Computed values

crystal  space group  system  method  remark  result
diamond cubic Si  No. 227  tantalum at an interstitial site, ground-state configuration in each charge state  HSE06  the spin is unsure  thermodynamic transition level ε(+2/+1) relative to the valence band maximum at a hydrostatic volumetric strain of -1.5% 0.242 eV; thermodynamic transition level ε(+2/+1) relative to the valence band maximum at a hydrostatic volumetric strain of +1.5% 0.288 eV; (+2/+1) transition level above the valence band maximum under -2% biaxial (001) in-plane strain, for the lowest-energy orientation 0.108 eV; (+2/+1) transition level above the valence band maximum under +2% biaxial (001) in-plane strain, for the lowest-energy orientation 0.113 eV; ε(+2/+1) − E$_{VBM}$ for the lowest-energy orientation under [110] uniaxial stress at -1% strain 0.180 eV; ε(+2/+1) − E$_{VBM}$ for the lowest-energy orientation under [110] uniaxial stress at +1% strain 0.231 eV
α-Al2O3  R-3c  Ni on Al's site, in its lowest form at each charge  HSE06  the supercell may bias an open shell's anisotropy; not checked against measurements  thermodynamic transition level ε(0/-1) relative to the valence band maximum at a hydrostatic volumetric strain of -1.5% 2.287 eV; thermodynamic transition level ε(0/-1) relative to the valence band maximum at a hydrostatic volumetric strain of +1.5% 2.121 eV; CTL (0/-1) referenced to the valence band edge, -2% in-plane biaxial strain on (001) 2.326 eV; CTL (0/-1) referenced to the valence band edge, +2% in-plane biaxial strain on (001) 1.867 eV; ε(0/-1) − E$_{VBM}$ for the lowest-energy orientation under [100] uniaxial stress at -1% strain 2.250 eV; ε(0/-1) − E$_{VBM}$ for the lowest-energy orientation under [100] uniaxial stress at +1% strain 2.173 eV
4H-SiC  -  defect pair of substitutional phosphorus on the carbon site and a carbon-site vacancy, ground-state configuration in each charge state  HSE06  its two charges lie on unlike sites or axes; not checked against measurements  thermodynamic transition level ε(+2/+1) relative to the valence band maximum at a hydrostatic volumetric strain of -1.5% 0.971 eV; thermodynamic transition level ε(+2/+1) relative to the valence band maximum at a hydrostatic volumetric strain of +1.5% 1.010 eV; CTL (+2/+1) referenced to the valence band edge, -2% in-plane biaxial strain on (001) 0.865 eV; CTL (+2/+1) referenced to the valence band edge, +2% in-plane biaxial strain on (001) 0.904 eV; ε(+2/+1) − E$_{VBM}$ for the lowest-energy orientation under [100] uniaxial stress at -1% strain 0.900 eV; ε(+2/+1) − E$_{VBM}$ for the lowest-energy orientation under [100] uniaxial stress at +1% strain 0.971 eV
InGaZnO4  P2/m  Os on Ga's site, with its cations ordered, in its lowest form at each charge  HSE06  the supercell may bias an open shell's anisotropy; not checked against measurements  thermodynamic transition level ε(+3/+2) relative to the valence band maximum at a hydrostatic volumetric strain of -1.5% 0.974 eV; thermodynamic transition level ε(+3/+2) relative to the valence band maximum at a hydrostatic volumetric strain of +1.5% 1.157 eV; CTL (+3/+2) referenced to the valence band edge, -2% in-plane biaxial strain on (001) 1.089 eV; CTL (+3/+2) referenced to the valence band edge, +2% in-plane biaxial strain on (001) 1.065 eV; CTL (+3/+2) referenced to the valence band edge at -1% strain, uniaxial loading along [100] 1.046 eV; CTL (+3/+2) referenced to the valence band edge at +1% strain, uniaxial loading along [100] 1.083 eV
monoclinic HfO$_{2}$  -  defect pair of substitutional carbon on the oxygen site and substitutional nitrogen on the oxygen site, ground-state configuration in each charge state  HSE06  the supercell may bias an open shell's anisotropy; not checked against measurements  thermodynamic transition level ε(+3/+2) relative to the valence band maximum at a hydrostatic volumetric strain of -1.5% 2.819 eV; thermodynamic transition level ε(+3/+2) relative to the valence band maximum at a hydrostatic volumetric strain of +1.5% 2.921 eV; CTL (+3/+2) referenced to the valence band edge, -2% in-plane biaxial strain on (001) 2.854 eV; CTL (+3/+2) referenced to the valence band edge, +2% in-plane biaxial strain on (001) 2.950 eV; CTL (+3/+2) referenced to the valence band edge at -1% strain, uniaxial loading along [100] 2.899 eV; CTL (+3/+2) referenced to the valence band edge at +1% strain, uniaxial loading along [100] 2.826 eV
monoclinic ZrO$_{2}$  -  substitutional silicon on the zirconium site, ground-state configuration in each charge state  HSE06  the supercell may bias an open shell's anisotropy; not checked against measurements  thermodynamic transition level ε(+1/0) relative to the valence band maximum at a hydrostatic volumetric strain of -1.5% 0.726 eV; thermodynamic transition level ε(+1/0) relative to the valence band maximum at a hydrostatic volumetric strain of +1.5% 0.875 eV; CTL (+1/0) referenced to the valence band edge, +2% in-plane biaxial strain on (001) 0.658 eV; CTL (+1/0) referenced to the valence band edge at -1% strain, uniaxial loading along [100] 0.748 eV; CTL (+1/0) referenced to the valence band edge at +1% strain, uniaxial loading along [100] 0.869 eV
rutile GeO$_{2}$  -  defect pair of substitutional arsenic on the germanium site and an oxygen-site vacancy, ground-state configuration in each charge state  HSE06  its two charges lie on unlike sites or axes; not checked against measurements  thermodynamic transition level ε(+1/-1) relative to the valence band maximum at a hydrostatic volumetric strain of -1.5% 3.682 eV; thermodynamic transition level ε(+1/-1) relative to the valence band maximum at a hydrostatic volumetric strain of +1.5% 3.621 eV; CTL (+1/-1) referenced to the valence band edge, -2% in-plane biaxial strain on (001) 3.705 eV; CTL (+1/-1) referenced to the valence band edge, +2% in-plane biaxial strain on (001) 3.651 eV; CTL (+1/-1) referenced to the valence band edge at -1% strain, uniaxial loading along [100] 3.659 eV; CTL (+1/-1) referenced to the valence band edge at +1% strain, uniaxial loading along [100] 3.651 eV
ordered Hf$_{0.5}$Zr$_{0.5}$O$_{2}$  No. 7  defect pair of substitutional magnesium on the hafnium site and substitutional nitrogen on the oxygen site, alloy with ordered site occupancies, energetically preferred defect structure taken separately for each charge  HSE06  the supercell may bias an open shell's anisotropy; not checked against measurements  thermodynamic transition level ε(+3/+2) relative to the valence band maximum at a hydrostatic volumetric strain of -1.5% 1.278 eV; thermodynamic transition level ε(+3/+2) relative to the valence band maximum at a hydrostatic volumetric strain of +1.5% 1.423 eV; CTL (+3/+2) referenced to the valence band edge, -2% in-plane biaxial strain on (001) 1.242 eV; CTL (+3/+2) referenced to the valence band edge, +2% in-plane biaxial strain on (001) 1.452 eV; CTL (+3/+2) referenced to the valence band edge at -1% strain, uniaxial loading along [100] 1.302 eV; CTL (+3/+2) referenced to the valence band edge at +1% strain, uniaxial loading along [100] 1.396 eV
α-quartz SiO2  P3221  interstitial H next to interstitial O, in its lowest form at each charge  HSE06  the supercell may bias an open shell's anisotropy; not checked against measurements  thermodynamic transition level ε(0/-1) relative to the valence band maximum at a hydrostatic volumetric strain of -1.5% 2.772 eV; thermodynamic transition level ε(0/-1) relative to the valence band maximum at a hydrostatic volumetric strain of +1.5% 2.772 eV; CTL (0/-1) referenced to the valence band edge, -2% in-plane biaxial strain on (001) 2.726 eV; CTL (0/-1) referenced to the valence band edge, +2% in-plane biaxial strain on (001) 2.834 eV; ε(0/-1) − E$_{VBM}$ for the lowest-energy orientation under [100] uniaxial stress at -1% strain 2.738 eV; ε(0/-1) − E$_{VBM}$ for the lowest-energy orientation under [100] uniaxial stress at +1% strain 2.763 eV
wurtzite AlN  -  substitutional germanium on the nitrogen site, ground-state configuration in each charge state  HSE06  not checked against measurements  thermodynamic transition level ε(0/-1) relative to the valence band maximum at a hydrostatic volumetric strain of -1.5% 2.962 eV; thermodynamic transition level ε(0/-1) relative to the valence band maximum at a hydrostatic volumetric strain of +1.5% 2.900 eV; CTL (0/-1) referenced to the valence band edge, -2% in-plane biaxial strain on (001) 3.287 eV; CTL (0/-1) referenced to the valence band edge, +2% in-plane biaxial strain on (001) 2.743 eV; ε(0/-1) − E$_{VBM}$ for the lowest-energy orientation under [100] uniaxial stress at -1% strain 3.049 eV; ε(0/-1) − E$_{VBM}$ for the lowest-energy orientation under [100] uniaxial stress at +1% strain 2.907 eV
rocksalt MgO  -  defect pair of substitutional lithium on the magnesium site and an oxygen-site vacancy, ground-state configuration in each charge state  HSE06  the supercell may bias an open shell's anisotropy; not checked against measurements  thermodynamic transition level ε(0/-1) relative to the valence band maximum at a hydrostatic volumetric strain of -1.5% 4.471 eV; thermodynamic transition level ε(0/-1) relative to the valence band maximum at a hydrostatic volumetric strain of +1.5% 4.423 eV; (0/-1) transition level above the valence band maximum under -2% biaxial (001) in-plane strain, for the lowest-energy orientation 4.441 eV; (0/-1) transition level above the valence band maximum under +2% biaxial (001) in-plane strain, for the lowest-energy orientation 4.386 eV; ε(0/-1) − E$_{VBM}$ for the lowest-energy orientation under [110] uniaxial stress at -1% strain 4.427 eV; ε(0/-1) − E$_{VBM}$ for the lowest-energy orientation under [110] uniaxial stress at +1% strain 4.396 eV
beta-Ga$_{2}$O$_{3}$  No. 12  defect pair of substitutional carbon on the oxygen site and an oxygen-site vacancy, ground-state configuration in each charge state  HSE06  its two charges lie on unlike sites or axes; not checked against measurements  thermodynamic transition level ε(0/-2) relative to the valence band maximum at a hydrostatic volumetric strain of -1.5% 3.728 eV; thermodynamic transition level ε(0/-2) relative to the valence band maximum at a hydrostatic volumetric strain of +1.5% 3.748 eV; CTL (0/-2) referenced to the valence band edge, -2% in-plane biaxial strain on (001) 3.697 eV; CTL (0/-2) referenced to the valence band edge, +2% in-plane biaxial strain on (001) 3.712 eV; CTL (0/-2) referenced to the valence band edge at -1% strain, uniaxial loading along [100] 3.756 eV; CTL (0/-2) referenced to the valence band edge at +1% strain, uniaxial loading along [100] 3.722 eV
rutile SnO2  P42/mnm  Y on Sn's site, in its lowest form at each charge  HSE06  the supercell may bias an open shell's anisotropy; not checked against measurements  thermodynamic transition level ε(0/-1) relative to the valence band maximum at a hydrostatic volumetric strain of -1.5% 0.527 eV; thermodynamic transition level ε(0/-1) relative to the valence band maximum at a hydrostatic volumetric strain of +1.5% 0.545 eV; CTL (0/-1) referenced to the valence band edge, -2% in-plane biaxial strain on (001) 0.536 eV; CTL (0/-1) referenced to the valence band edge, +2% in-plane biaxial strain on (001) 0.559 eV; CTL (0/-1) referenced to the valence band edge at -1% strain, uniaxial loading along [100] 0.538 eV; CTL (0/-1) referenced to the valence band edge at +1% strain, uniaxial loading along [100] 0.539 eV
hexagonal La$_{2}$O$_{3}$  -  substitutional antimony on the lanthanum site, ground-state configuration in each charge state  HSE06  not checked against measurements  thermodynamic transition level ε(+2/0) relative to the valence band maximum at a hydrostatic volumetric strain of -1.5% 2.463 eV; thermodynamic transition level ε(+2/0) relative to the valence band maximum at a hydrostatic volumetric strain of +1.5% 2.487 eV; CTL (+2/0) referenced to the valence band edge, -2% in-plane biaxial strain on (001) 2.545 eV; CTL (+2/0) referenced to the valence band edge, +2% in-plane biaxial strain on (001) 2.334 eV; ε(+2/0) − E$_{VBM}$ for the lowest-energy orientation under [100] uniaxial stress at -1% strain 2.453 eV; ε(+2/0) − E$_{VBM}$ for the lowest-energy orientation under [100] uniaxial stress at +1% strain 2.458 eV
bromellite (BeO)  -  beryllium–oxygen divacancy, ground-state configuration in each charge state  HSE06  its two charges lie on unlike sites or axes; not checked against measurements  thermodynamic transition level ε(-1/-2) relative to the valence band maximum at a hydrostatic volumetric strain of -1.5% 5.851 eV; thermodynamic transition level ε(-1/-2) relative to the valence band maximum at a hydrostatic volumetric strain of +1.5% 5.873 eV; CTL (-1/-2) referenced to the valence band edge, -2% in-plane biaxial strain on (001) 5.780 eV; CTL (-1/-2) referenced to the valence band edge, +2% in-plane biaxial strain on (001) 5.809 eV; ε(-1/-2) − E$_{VBM}$ for the lowest-energy orientation under [100] uniaxial stress at -1% strain 5.854 eV; ε(-1/-2) − E$_{VBM}$ for the lowest-energy orientation under [100] uniaxial stress at +1% strain 5.856 eV
beta-Si$_{3}$N$_{4}$  -  substitutional arsenic on the nitrogen site, ground-state configuration in each charge state  HSE06  its two charges lie on unlike sites or axes; not checked against measurements  thermodynamic transition level ε(+2/0) relative to the valence band maximum at a hydrostatic volumetric strain of -1.5% 1.613 eV; thermodynamic transition level ε(+2/0) relative to the valence band maximum at a hydrostatic volumetric strain of +1.5% 1.675 eV; CTL (+2/0) referenced to the valence band edge, -2% in-plane biaxial strain on (001) 1.261 eV; CTL (+2/0) referenced to the valence band edge, +2% in-plane biaxial strain on (001) 2.047 eV; ε(+2/0) − E$_{VBM}$ for the lowest-energy orientation under [100] uniaxial stress at -1% strain 1.506 eV; ε(+2/0) − E$_{VBM}$ for the lowest-energy orientation under [100] uniaxial stress at +1% strain 1.634 eV